{"compound": "pyrite-type PdN2", "space_group": "Pa-3", "system": "Y substituting for Pd, 25% Y", "method": "r2SCAN", "remark": "doubtful", "unit cell dimension a [Å]": 5.105, "⟨dNN⟩ (dopant site, 6-fold coordination) [Å]": 2.356, "relative change in volume per atom [%]": 4.233}
{"compound": "ZrTi2VS8", "space_group": "P-1", "method": "r2SCAN", "unit cell dimension a [Å]": 5.511, "unit-cell parameter b [Å]": 6.980, "c-axis length [Å]": 7.027}
{"compound": "rhombohedral BaLa2RuO6", "space_group": "R-3", "system": "Lu atom occupying a La lattice site, 1 of 8 replaced", "method": "PBEsol", "unit cell dimension a [Å]": 6.206, "c-axis length [Å]": 13.79, "⟨dNN⟩ (dopant site, 6-fold coordination) [Å]": 2.253, "relative change in volume per atom [%]": -1.396}
{"compound": "orthorhombic InS", "system": "Pd atom occupying an In lattice site, 1 of 16 replaced", "method": "PBEsol", "unit cell dimension a [Å]": 3.990, "unit-cell parameter b [Å]": 11.03, "c-axis length [Å]": 3.917, "⟨dNN⟩ (dopant site, 4-fold coordination) [Å]": 2.480, "relative change in volume per atom [%]": -6.551}